DFT results

A15 Mo$_3$Ir, substitutional tin impurity at the iridium site, substituted fraction x = 1/8 by HSE06 → substitution energy 0.57 eV
In$_2$ZrCl$_6$(001) in C2/m, 11.5-Å-thick slab by GGA-PBEsol → ionization energy 6.67 eV
GeBiSbTe4 in Pm by LDA (remark: doubtful: the gap is so narrow that the bands may be inverted) → mean electron mass 0.16 m_e
Y$_2$PdGe in Amm2 by HSE06 (remark: doubtful: it includes the strain energy of another functional's geometry) → energy of formation -1.05 eV/atom
niobium disulfide (NbS$_2$) in P4$_2$/mnm by HISS → density of states within about 0.4 eV of the Fermi level 0.384 states/eV per atom
PdCuZn$_2$ in P4/mmm, neutral palladium monovacancy, 32-atom supercell, referenced to the pure elements by r²SCAN → defect formation energy 1.64 eV
Ca$_3$PbAg$_4$Bi$_4$ in Cm by MN15-L → density of states within about 0.4 eV of the Fermi level 0.119 states/eV per atom
c-boron arsenide by LDA → theoretical widest gap near the Fermi level 1.318 eV, theoretical gap between filled and empty levels 1.318 eV; vs experiment: band gap = 1.81 eV (cubic)
Hf$_3$Co$_6$B$_3$Si$_2$Ge in Fmm2 by GGA-PBEsol (remark: doubtful: it relaxed to a cell whose proportions differ from the given one's by over 8%) → density of states within about 0.4 eV of the Fermi level 0.516 states/eV per atom, energy of mixing from HfCo2BSi and HfCo2BGe in the I4mm structure 2.552 meV/atom
CrV2MoN4 in P3m1 by HSE06 (remark: doubtful: it includes the strain energy of another functional's geometry) → energy of formation -0.67 eV/atom
NaInSe$_2$(11$\bar{2}$0) in R$\bar{3}$m, 7.9-Å-thick slab by PBE0@PBE → theoretical band gap 3.31 eV
RuTlOCl4, neutral Cl vacancy in a sheet, 28-atom cell by GGA-PBEsol → work function 6.32 eV
zirconium disulfide (ZrS$_2$) in R$\bar{3}$m by r2SCAN+D3(BJ) → mean electron mass 0.50 m_e
barium zincate (BaZnO$_2$) in P3$_1$21 by HISS → shear modulus (Hill average) 40.11 GPa, Young's modulus (Hill average) 106.0 GPa, elastic constant C11 150.2 GPa, elastic constant C12 78.47 GPa, elastic constant C13 71.79 GPa, elastic constant C33 143.6 GPa
SrMn$_2$F$_6$ in P$\bar{3}$1m, neutral fluorine interstitial, 27 atoms per supercell by HSE06 → theoretical widest gap near the Fermi level 4.198 eV, net spin moment of the cell 29 μB, largest spin moment on one atom 4.484 μB
Pt3Au in Pmmm, (110) surface, 9.1 Å film by AM05 → work function 5.61 eV